Simulation summary

[PBEsol] MgZnSe2 (R3m), (11-20) surface, 6.1 Å film: ⟨dNN⟩ = 2.430 angstrom, z_max − z_min of the slab's atomic positions = 4.479 angstrom, minimum interatomic distance = 2.368 angstrom
[PBE] PdNiBiSb (11-20) (P3m1, #156), 4.1 Å thin film: ⟨dNN⟩ = 2.547 angstrom, z_max − z_min of the slab's atomic positions = 2.756 angstrom, minimum interatomic distance = 2.485 angstrom
[PBEsol] NiSi, (001)-cut slab, approx. thickness 9 Å, Ir instead of the outermost Ni: ⟨dNN⟩ = 2.333 angstrom, separation of the outermost nuclei along the surface normal = 7.783 angstrom, distance from a substituent to the closest unsubstituted atom of the slab = 2.328 angstrom
[PBE] Ga4AlAs4Sb (Imm2), (100) surface, 4.1 Å film: ⟨dNN⟩ = 2.451 angstrom, z_max − z_min of the slab's atomic positions = 3.022 angstrom, minimum interatomic distance = 2.422 angstrom
[PBE] TaWN2 (11-20) (P3m1, #156), 6.1 Å thin film: ⟨dNN⟩ = 1.978 angstrom, z_max − z_min of the slab's atomic positions = 5.007 angstrom, minimum interatomic distance = 1.941 angstrom
[r²SCAN] rock-salt LiCl (1 1 0), 5.4 Å thin film: ⟨dNN⟩ = 2.493 angstrom, z_max − z_min of the slab's atomic positions = 3.638 angstrom, minimum interatomic distance = 2.423 angstrom
[PBEsol] CoNiSi2 (1 0 0) (Pmn21, #31), 7.8 Å thin film: ⟨dNN⟩ = 2.217 angstrom, z_max − z_min of the slab's atomic positions = 6.085 angstrom, minimum interatomic distance = 2.172 angstrom
[PBE] HfO2 (1 0 0) (P42/nmc, #137), 7.2 Å thin film: ⟨dNN⟩ = 2.015 angstrom, z_max − z_min of the slab's atomic positions = 5.663 angstrom, minimum interatomic distance = 2.001 angstrom
[PBEsol] Mn2CoAu (1 1 0) (P4/mmm, #123), 4.2 Å thin film (remark: not the ground state): ⟨dNN⟩ = 2.459 angstrom, z_max − z_min of the slab's atomic positions = 2.106 angstrom, minimum interatomic distance = 2.374 angstrom
[PBE] CdZnSeTe (11-20) (P3m1, #156), 8.7 Å thin film: ⟨dNN⟩ = 2.543 angstrom, z_max − z_min of the slab's atomic positions = 6.961 angstrom, minimum interatomic distance = 2.403 angstrom
[PBEsol] InBi (1 0 0) (P4/nmm, #129), 14.7 Å thin film: ⟨dNN⟩ = 3.131 angstrom, z_max − z_min of the slab's atomic positions = 12.19 angstrom, minimum interatomic distance = 3.095 angstrom
[PBE] L10 MnGa (P4/mmm), (110) surface, 9.6 Å film: ⟨dNN⟩ = 2.630 angstrom, z_max − z_min of the slab's atomic positions = 8.082 angstrom, minimum interatomic distance = 2.606 angstrom
[r²SCAN] D019 WIr3 (0001), 8.8 Å thin film: ⟨dNN⟩ = 2.635 angstrom, z_max − z_min of the slab's atomic positions = 6.528 angstrom, minimum interatomic distance = 2.623 angstrom
[r²SCAN] InGa2As3 (0 1 0) (Cmc21, #36), 10.6 Å thin film: ⟨dNN⟩ = 2.455 angstrom, z_max − z_min of the slab's atomic positions = 8.896 angstrom, minimum interatomic distance = 2.355 angstrom
[r2SCAN+D3(BJ)] AlOCl (Pmmn, #59), 2D slab, layer count 2: ⟨dNN⟩ = 2.001 angstrom, separation of the outermost nuclei along the surface normal = 12.75 angstrom, average spacing between adjacent layers = 7.769 angstrom
[PBE] In2GaP2As (1 0 0) (Imm2, #44), 8.3 Å thin film: ⟨dNN⟩ = 2.456 angstrom, z_max − z_min of the slab's atomic positions = 6.809 angstrom, minimum interatomic distance = 2.345 angstrom